Simulation summary

| crystal | functional | remark | thermochemical threshold at 0 K [eV] |
|---|---|---|---|
| the gas-phase dissociative ionization e⁻ + SiH2(OH2) → SiH(OH2) + H⁺ + 2 e⁻ | B2GP-PLYP-D3(BJ)//ωB97X-D3(BJ) | not checked against measurements | 16.78 |